According to DFT (PBEsol), the (110) facet of cubic IrRuZrSc in F-43m, cubic (6.8 Å slab) (remark: doubtful) has an electronic DOS in a window of about ±0.2 eV centered on the Fermi energy of 0.783 states/eV per atom. According to hybrid DFT (HSE06), Pb substituting for Ga in Mg2Rh5GaB2 in P4/mbm (1 in 4) has a ΔE_sub of 2.12 eV. According to r2SCAN+rVV10, the (11-20) facet of rhombohedral Cu2Co5 in R-3m, rhombohedral (3.7 Å slab) has a magnetic moment of 1.40 μB per atom. At the DFT (PBEsol) level, the (10-10) facet of hexagonal AlNiPdHf in P6_3mc, hexagonal (10.8 Å slab) shows an electronic DOS in a window of about ±0.2 eV centered on the Fermi energy of 0.593 states/eV per atom. According to DFT (PBEsol), a neutral Fe interstitial in CaFeOSe in Pnma (32-atom cell) has a cell spin magnetic moment of 2 μB and a highest spin magnetic moment among all atomic sites of 2.902 μB. According to rev-vdW-DF2, the point defect v_Ge (q = 0) (10-fold site) in monoclinic Ti3HfGe2Si6 in C2, monoclinic (36-atom supercell, referenced to the pure elements) (remark: doubtful: it includes the strain energy of another functional's geometry) has a formation energy of 1.88 eV. According to DFT (LDA), the (100) surface of CuZn3Ga in Cmcm (4.3 Å film) has a specific surface energy of 1.03 J m-2. According to hybrid DFT (HSE06), the (110) surface of FePdNi4 in C2/m (12.8 Å film) has an electronic DOS in a window of about ±0.2 eV centered on the Fermi energy of 0.274 states/eV per atom, a spin polarization ratio near the Fermi energy of -27.08 % and a highest spin magnetic moment among all atomic sites of 3.501 μB.